stannite CuZn2GaSe4 (I-42m) / r²SCAN / mean Bader basin volume (Cu) 15.4 Å³ / mean Bader basin volume (Zn) 14.6 Å³ / mean Bader basin volume (Ga) 14.7 Å³ / mean Bader basin volume (Se) 29.7 Å³
A15 iron / r²SCAN / electrons per atom (filled shells, Fe 3d) 6.8 / band centre from the Fermi level (filled shells, Fe 3d) -2.44 eV
Ba$_2$SrSbN (P4/mmm) / r2SCAN+rVV10 / field gradient Vzz (Ba) -30.7 ×10²¹ V/m² / field gradient's asymmetry (Ba) 0.02 / quadrupole coupling size (Ba) 175 MHz / highest NQR line (Ba) 87.5 MHz / field gradient Vzz (Sr) -21.7 ×10²¹ V/m² / field gradient's asymmetry (Sr) 0.00
K$_3$Sc$_3$TiS$_8$ (R$\bar{3}$m) / r²SCAN / electrons per atom (filled shells, K 3p) 6.0 / band centre from the valence band top (filled shells, K 3p) -13.38 eV / electrons per atom (filled shells, Sc 3d) 1.6 / electrons per atom (filled shells, Ti 3d) 2.5 / electrons per atom (filled shells, S 3p) 4.9 / band centre from the valence band top (filled shells, S 3p) -2.07 eV
La$_2$Zn$_7$Sn (P$\bar{4}$m2) / r²SCAN / mean Bader basin volume (La) 23.4 Å³ / mean Bader basin volume (Zn) 18.4 Å³ / mean Bader basin volume (Sn) 25.9 Å³
Mg$_5$Ag$_6$Zn (Immm) / r²SCAN / volume 18 Å³/atom
Cs3Pb2SnCl9 (P-3m1) / r2SCAN+rVV10 / mean Bader basin volume (Cs) 43.2 Å³ / mean Bader basin volume (Pb) 22.8 Å³ / mean Bader basin volume (Sn) 20.5 Å³ / mean Bader basin volume (Cl) 36.0 Å³
Ca2BiMnO6 (Cmc21) / r2SCAN+U / other spins edge below the valence band top 0.34 eV / other spins edge above the conduction band bottom 0.90 eV
RbK3(TeO3)2 (#150) / r²SCAN / mean Bader charge (Rb) 0.85 e / mean Bader charge (K) 0.86 e / mean Bader charge (Te) 2.12 e / mean Bader charge (O) -1.28 e
KSrInCl$_6$ (P$\bar{3}$1c) / HSE / calculated band gap 5.3 eV
RaNb$_2$Xe$_5$F$_{22}$ (Fmmm) / r²SCAN / formation energy -2.1 eV/atom
Pt$_5$InBi (P4/mmm) / r²SCAN / electrons per atom (filled shells, Pt 5d) 9.0 / band centre from the Fermi level (filled shells, Pt 5d) -3.22 eV / electrons per atom (filled shells, In 5s) 1.1 / band centre from the Fermi level (filled shells, In 5s) -7.04 eV / electrons per atom (filled shells, In 5p) 2.1 / band centre from the Fermi level (filled shells, In 5p) -4.91 eV
La$_3$AgIn$_3$ (C2/m) / r²SCAN / electrons per atom (filled shells, In 5s) 1.2 / band centre from the Fermi level (filled shells, In 5s) -5.38 eV / electrons per atom (filled shells, In 5p) 2.3 / band centre from the Fermi level (filled shells, In 5p) -1.44 eV
Sn$_2$Nb$_2$O$_7$ pyrochlore / r²SCAN / volume 14 Å³/atom
CeHf$_2$MoO$_8$ (Cmmm) / r2SCAN+U / formation energy -3.3 eV/atom
Mo$_2$Ga$_4$Al$_3$ (C2/m) / r²SCAN (remark: metallic, and in good metals electrons carry most of the heat) / bulk over shear modulus 2.18 / longitudinal sound speed 5.80 km/s / transverse sound speed 3.10 km/s / mean sound speed 3.46 km/s / Debye temperature 418 K / minimum lattice thermal conductivity 1.1 W/(m K)
ScNiRuAl (F-43m) / r²SCAN / mean Bader charge (Sc) 1.51 e / mean Bader charge (Ni) -1.04 e / mean Bader charge (Ru) -1.99 e / mean Bader charge (Al) 1.52 e
Na$_3$PaGe$_2$Te$_6$ (C2/m) / r2SCAN+rVV10 / mean Bader basin volume (Na) 10.2 Å³ / mean Bader basin volume (Pa) 22.3 Å³ / mean Bader basin volume (Ge) 20.1 Å³ / mean Bader basin volume (Te) 44.4 Å³
Er$_2$Al$_3$Si$_2$ (C2/m) / r²SCAN / formation energy -0.6 eV/atom
Ta$_2$MoS$_6$ (Cm) / r2SCAN+rVV10 / mean Bader charge (Ta) 1.88 e / mean Bader charge (Mo) 1.29 e / mean Bader charge (S) -0.84 e
CaNbSi$_2$O$_7$ (C2) / r²SCAN / formation energy -3.0 eV/atom
Ra2VS4 (P21/m) / r2SCAN+rVV10 / electron mass (along b) 2.8 m_e / electron mass (at 5° from the normal to the ab plane) 5.8 m_e / electron mass (at 5° from a) 17 m_e
PbCuPuS3 (P21/m) / r²SCAN / effective density of valence states at 300 K 7.4e+19 per cm³ / distance to the next valence band of its spin 0.00 eV / distance to the valence top of the other spin 0.83 eV
InVF4 (C2/c) / r2SCAN+U / mean Bader charge (In) 0.93 e / mean Bader charge (V) 2.14 e / mean Bader charge (F) -0.77 e
La$_3$Cu$_3$Zn$_8$ (Immm) / r²SCAN / absorption of a small sphere in water (400 to 700 nm) 19 μm²/μm³ / absorption of a small sphere in water (700 to 1350 nm) 4.2 μm²/μm³
ScTi$_3$Fe$_8$ (R3m) / r²SCAN / states at the Fermi level per eV per atom of its element (Sc 3d) 0.28 / states at the Fermi level per eV per atom of its element (Ti 3d) 0.54 / states at the Fermi level per eV per atom of its element (Fe 3d) 0.40
Zr(NH$_2$)$_2$F$_2$ (C2/m) / r2SCAN+rVV10 / distance to the next valence band 1.64 eV
NiIr$_2$Ge$_3$ (R$\bar{3}$c) / r²SCAN / states at the Fermi level per eV per atom of its element (Ni 3d) 0.39 / states at the Fermi level per eV per atom of its element (Ir 5d) 0.40 / states at the Fermi level per eV per atom of its element (Ge 4s) 0.044 / states at the Fermi level per eV per atom of its element (Ge 4p) 0.29
Y$_6$Co$_2$Al (Immm) / r²SCAN / volume 25 Å³/atom
MnP-type WP (Pnma) / r²SCAN / states at the Fermi level 0.37 per eV per atom
Li$_2$CoAlO$_4$ (C2/m) / r2SCAN+U / calculated band gap 3.2 eV
Na$_3$ErY$_2$S$_6$ (C2/m) / r²SCAN / formation energy -2.1 eV/atom